Calculated properties

| formula | case | theory | remark | result |
|---|---|---|---|---|
| *N2O → *NO + *N on C6H6*-precovered Mo(110), 1.7 C6H6* nm⁻² | 1.75 nm² surface supercell | harmonic transition-state theory on RPBE//rev-vdW-DF2 | an adsorbed state may be short-lived; it may split as it lands; the barrier may be too high, as the path starts above the reactants' lowest state; the layer rearranges into a higher form than its reference, and a lower one may exist; a lower path, on which other bonds change too, may exist | log10 of the forward rate coefficient in s⁻¹ at 200 °C 7.4; log10 of the forward rate coefficient in s⁻¹ at 300 °C 8.5; log10 of the forward rate coefficient in s⁻¹ at 400 °C 9.2 |
| Al(C2H5)Cl2(ads) → Al(C2H5)Cl(ads) + Cl(ads) on Al-terminated NiAl(100) | - | harmonic transition-state theory on optB88-vdW//rev-vdW-DF2 | the same calculation in rev-vdW-DF2 missed its lab check on barriers | log10 of the forward rate coefficient in s⁻¹ at 200 °C 10.7; log10 of the forward rate coefficient in s⁻¹ at 300 °C 11.1; log10 of the forward rate coefficient in s⁻¹ at 400 °C 11.4; log10 of the reverse rate constant in s⁻¹ at 300 °C, per site at unit coverages 11.1; log₁₀ of the surface reaction probability per collision from the gas phase at 300 °C 0.0 |